OFR2 predicts that a neutral Va_Nb center (next to 1 Al, 7 Mo and 6 Nb) in Nb6Mo5Al (C2/m, no. 12) (24-atom host supercell) has a density of states within about 0.4 eV of the Fermi energy of 0.796 states/eV per atom.
DFT (PBEsol) predicts that a Br_Se center (next to 3 In) in In4SnSe8 (R3m, no. 160) (1 in every 16 substituted) has a density of states within about 0.4 eV of the Fermi energy of 0.131 states/eV per atom.
SOGGA predicts that a Te_S center in Y4SnN2S (P-6m2, no. 187) (1 in every 4 substituted) has a density of states within about 0.4 eV of the Fermi energy of 0.335 states/eV per atom.
DFT (PBEsol) predicts that a neutral Va_Pd center in SrPdZnGa (R3m, no. 160) (32-atom host supercell) has a density of states within about 0.4 eV of the Fermi energy of 0.505 states/eV per atom.
DFT (PBEsol) gives Mg3Al (Fmmm, no. 69) (remark: doubtful: it relaxed to a cell whose proportions differ from the given one's by over 8%) a density of states within about 0.4 eV of the Fermi energy of 0.404 states/eV per atom.
DFT (r2SCAN) gives a neutral Va_Ga center in ZrFeCoGa (F-43m, no. 216) (32-atom host supercell) a density of states within about 0.4 eV of the Fermi energy of 0.782 states/eV per atom.
WC gives La2Ni3Pd4 (Fmmm) a density of states within about 0.4 eV of the Fermi energy of 0.921 states/eV per atom.
WC gives Al5N4As (Cm, no. 8) a density of states within about 0.4 eV of the Fermi energy of 0.089 states/eV per atom.